Simulation summary

Compound & Symmetry & Case & Method & Remark & Result \\
\hline
copper & Fm-3m & Mo solute atom at the (111) surface, terrace adsorption of atomic Mo, line density 1 per 7.6 Å of step, non-reconstructed (332) vicinal face with close-packed B steps (triangular risers), 11.7 Å terrace width & DFT-PBEsol & - & magnetic moment of Mo 3.4 μB \\
pentatitanium trisilicide & P6$_{3}$/mcm & Mo$_\text{Ti}$, lowest-energy inequivalent site & DFT-r2SCAN & - & magnetic moment of Mo 0.0 μB; relaxation volume -1.6 Å³; shortest Mo-Ti distance 2.54 Å; shortest Mo-Si distance 2.61 Å \\
ZrB2 & P6/mmm & Mo migration by the vacancy mechanism, on Zr's site, paired with a vacancy of Zr & HSE06 on r²SCAN geometries & a hybrid on so coarse a k-mesh is unreliable in a metal & magnetic moment of Mo (at the transition state) 1.53 μB \\
tantalum hemicarbide & P-3m1 & molybdenum diffusing by the vacancy mechanism, occupying the Ta lattice site, associated with a missing Ta atom & DFT-r2SCAN & - & magnetic moment of Mo (in the lowest state) 0.0 μB; relaxation volume (in the lowest state) -4.3 Å³; shortest Mo-C distance (in the lowest state) 2.12 Å \\